Calculations on F_O (site 2 of 6) in trigonal MgZn5O6 (P3m1) (1-in-18 replacement) with DFT (LDA) (remark: doubtful: it includes the strain energy of another functional's geometry) yield an energy of substitution of 0.50 eV.

With PBE+D3, we obtain for Se_Sb in monoclinic Al5As3Sb2 (C2) (1-in-6 replacement) (remark: doubtful: it includes the strain energy of another functional's geometry) an energy of substitution of -0.37 eV.

With MACE-MPA-0 (machine-learned potential), we obtain for As substituting for Te in wurtzite MgTe (P63mc) (1 in 18) an energy of substitution of 0.89 eV.

With r²SCAN+SOC, we obtain for P_S in cubic PaSO (F-43m) (1-in-8 replacement) an energy of substitution of 1.43 eV.

Calculations on Ta_Nb in orthorhombic NbMoS4 (Pmma) (1-in-4 replacement) with DFT (LDA) (remark: doubtful: it includes the strain energy of another functional's geometry) yield an energy of substitution of 0.05 eV.

Calculations on C substituting for N (site 2 of 2) in YSc2N3 (C2/m) (1 in 15) with DFT-PBEsol (remark: doubtful) yield an energy of substitution of 4.11 eV.

With vdW-DF-C09, we obtain for As_Te (site 8 of 8) in monoclinic WMo2SnTe8 (Pm) (1-in-16 replacement) (remark: doubtful: it includes the strain energy of another functional's geometry) an energy of substitution of 0.43 eV.

With PET-OMat-S (machine-learned potential), we obtain for Cl_N (next to 4 Hf and 2 Zr) in triclinic HfZrN2 (P-1) (1-in-16 replacement) an energy of substitution of 4.30 eV.

Calculations on La substituting for Sr in Sr2TiNbO6 (I4/m) (1 in 6) with AM05 (remark: doubtful: it includes the strain energy of another functional's geometry) yield an energy of substitution of -0.01 eV.

With MACE-MPA-0 (machine-learned potential), we obtain for Zr_Ti in orthorhombic Ti4GaAl3 (Pmmm) (1-in-16 replacement) an energy of substitution of 0.09 eV.

With r²SCAN+D3(BJ)-ATM, we obtain for Cl_Se in trigonal ZrSSe (P3m1) (1-in-9 replacement) an energy of substitution of -0.72 eV.

Calculations on Si substituting for P in cristobalite-type BPO4 (I-4) (1 in 5) with DFT-PBE yield an energy of substitution of 1.18 eV.

Calculations on Se substituting for P (site 2 of 3) in Al4P3As (R3m) (1 in 12) with DFT (LDA) (remark: doubtful: it includes the strain energy of another functional's geometry) yield an energy of substitution of 0.42 eV.

Calculations on Au substituting for Pb in a sheet of PbFI (under +1.5% of biaxial strain in its plane, 1 in 8) with MACE-MPA-0 (machine-learned potential) yield an energy of substitution of 1.87 eV.

Calculations on As_Se in rhombohedral Zn2SeTe (R3m) (1-in-7 replacement) with DFT (LDA) (remark: doubtful: it includes the strain energy of another functional's geometry) yield an energy of substitution of 1.60 eV.

Calculations on I_S in trigonal WMoSSe3 (P3m1) (1-in-4 replacement) with SevenNet-l3i5 (machine-learned potential) (remark: doubtful: it includes the strain energy of another functional's geometry) yield an energy of substitution of 1.09 eV.